Relaxed structures from a DFT study of the aqueous cleavage of the Si-N bond of Si(NH2)2(OH)-NH2 (a cluster model of silicon nitride) by HF2⁻ with NH4⁺; 3 further explicit waters, its parts already together

They can include metastable forms and fragments. Learned potentials proposed many of the starting structures.

The reactants' complex (2 F, 18 H, 4 N, 4 O and 1 Si atoms, singlet), relaxed in B3LYP-D4 in a continuum of water:
29
pbc="F F F"
N -3.374 -0.053 0.888
Si -1.767 0.464 0.815
N -1.342 1.208 2.27
O -1.495 1.271 -0.564
N -0.598 -0.952 0.739
F 1.994 -0.203 0.733
F -0.412 0.347 -2.64
N 1.892 1.141 -1.571
O 2.268 -2.383 -0.852
O 1.715 1.583 2.641
O -0.36 -2.113 -1.888
H -3.917 -0.241 0.049
H -3.769 -0.501 1.711
H -0.364 1.417 2.492
H -1.982 1.856 2.723
H -1.096 0.874 -1.405
H -0.669 -1.49 -0.15
H 0.411 -0.651 0.799
H -0.757 -1.616 1.505
H 2.709 0.918 -2.147
H 1.967 0.646 -0.642
H 1.864 2.155 -1.42
H 1.009 0.833 -2.062
H 1.382 -2.383 -1.271
H 2.236 -1.614 -0.239
H 1.963 2.44 2.264
H 1.867 0.929 1.91
H -0.417 -1.2 -2.291
H -0.958 -2.68 -2.397

The products' complex (2 F, 18 H, 4 N, 4 O and 1 Si atoms, singlet), relaxed in B3LYP-D4 in a continuum of water:
29
pbc="F F F"
N 0.109 -0.954 -2.88
Si 0.274 -0.135 -1.089
N -1.104 1.176 -1.704
O 0.317 0.664 0.435
N -1.197 -2.674 1.973
F -1.077 -1.078 -0.618
F 1.421 0.903 -1.815
N 2.019 2.792 0.846
O -1.948 1.123 1.815
O 1.092 -1.142 2.387
O 1.423 -1.375 -0.739
H -0.694 -1.586 -2.946
H 0.942 -1.517 -3.073
H -0.677 2.07 -1.962
H -1.751 1.368 -0.933
H 1.93 3.185 1.786
H 0.3 -1.747 2.344
H -1.371 -2.293 1.038
H 1.856 3.561 0.192
H 0.03 -0.282 -3.649
H 1.525 -1.516 0.215
H 0.952 1.434 0.526
H 2.999 2.521 0.735
H -2.253 0.252 2.106
H -1.113 0.939 1.308
H -1.141 -3.69 1.884
H -1.683 0.885 -2.497
H 0.84 -0.411 1.776
H -2.022 -2.472 2.542

An intermediate (2 F, 18 H, 4 N, 4 O and 1 Si atoms, singlet), relaxed in B3LYP-D4 in a continuum of water:
29
pbc="F F F"
N -2.086 -0.103 0.347
Si -0.624 -1.38 0.073
N -0.576 -1.682 1.762
O 0.285 -0.354 -0.76
N 0.657 -2.884 -0.198
F -1.689 -2.284 -0.825
F 0.777 3.236 0.745
N -0.144 2.16 -1.495
O 1.981 -0.965 -2.677
O 2.182 0.946 0.74
O -1.182 2.131 2.012
H -2.904 -0.512 0.809
H -1.786 0.711 0.918
H -1.043 -1.091 2.444
H 0.112 -2.283 2.205
H 1.741 1.828 0.8
H 0.841 -3.017 -1.197
H 1.566 -2.696 0.236
H -2.417 0.267 -0.549
H 0.208 2.71 -0.662
H -1.124 2.391 -1.68
H -0.04 1.115 -1.252
H 0.409 2.387 -2.326
H 2.862 -0.817 -2.303
H 1.346 -0.749 -1.928
H 0.331 -3.785 0.166
H 1.534 0.408 0.221
H -0.407 2.577 1.56
H -0.81 1.736 2.814

An intermediate (2 F, 18 H, 4 N, 4 O and 1 Si atoms, singlet), relaxed in B3LYP-D4 in a continuum of water:
29
pbc="F F F"
N 1.919 1.386 -0.922
Si 1.229 0.644 0.812
N 2.814 0.795 1.447
O 0.798 -0.723 -0.069
N -0.015 1.881 0.805
F 0.641 0.016 2.306
F -1.453 -2.018 0.506
N -2.219 0.411 -0.343
O -1.661 -2.908 -1.993
O 0.065 -0.761 -2.7
O -1.75 -1.233 3.005
H 2.355 2.308 -0.821
H 2.627 0.771 -1.337
H 3.625 1.142 0.945
H 3.033 0.527 2.401
H 0.058 -1.275 0.285
H 0.131 2.733 0.266
H -0.387 2.135 1.719
H 1.18 1.483 -1.624
H -3.135 0.726 -0.01
H -1.456 1.035 0.048
H -2.203 0.452 -1.367
H -2.033 -0.576 -0.026
H -1.627 -2.668 -1.035
H -1.087 -2.226 -2.401
H 0.837 -1.017 -3.226
H 0.391 -0.734 -1.765
H -0.942 -0.689 2.999
H -1.733 -1.616 2.093

An intermediate (2 F, 18 H, 4 N, 4 O and 1 Si atoms, singlet), relaxed in B3LYP-D4 in a continuum of water:
29
pbc="F F F"
N 0.22 0.332 -1.945
Si -0.215 -0.984 -0.866
N -0.956 -2.448 -1.374
O 0.342 -0.834 0.708
N 1.578 -1.81 -1.244
F -1.738 -0.251 -0.539
F -1.026 0.285 2.619
N -0.995 2.499 1.234
O 1.351 2.338 -0.343
O -3.297 -0.705 1.747
O 2.645 0.465 1.327
H -0.57 0.84 -2.339
H 1.693 -2.121 -2.214
H -1.964 -2.566 -1.37
H -0.468 -3.29 -1.662
H -0.253 -0.429 1.397
H 2.345 -1.158 -1.05
H 1.742 -2.627 -0.649
H -1.806 2.507 0.608
H -1.025 1.621 1.842
H -0.118 2.5 0.659
H 0.89 0.15 -2.691
H -1.024 3.338 1.82
H 0.977 1.643 -0.957
H 1.938 1.818 0.248
H -3.022 -0.684 0.814
H -2.488 -0.341 2.192
H 1.851 -0.09 1.11
H 3.394 0.004 0.92

An intermediate (2 F, 18 H, 4 N, 4 O and 1 Si atoms, singlet), relaxed in B3LYP-D4 in a continuum of water:
29
pbc="F F F"
N -0.173 0.181 -1.877
Si 0.911 0.522 -0.581
N -0.247 1.975 0.011
O 0.877 -0.239 0.873
N 2.141 -0.815 -1.206
F 2.101 1.653 -0.758
F -0.552 0.443 2.888
N 0.673 -3.307 -1.298
O -2.622 0.62 1.375
O -2.301 -1.383 -0.544
O 0.47 2.83 2.792
H -0.861 0.864 -2.184
H 0.112 -0.404 -2.66
H -0.344 2.706 -0.7
H 0.118 2.435 0.862
H -2.497 -0.731 0.165
H 1.673 -1.76 -1.252
H 2.942 -0.906 -0.575
H -1.565 -0.958 -1.037
H 0.077 -3.339 -2.128
H 0.044 -3.335 -0.491
H 0.304 0.053 1.641
H 1.204 -4.181 -1.287
H -3.432 0.821 1.865
H -1.893 0.54 2.056
H 2.524 -0.614 -2.135
H -1.197 1.658 0.252
H 0.1 1.915 2.933
H 1.413 2.756 3
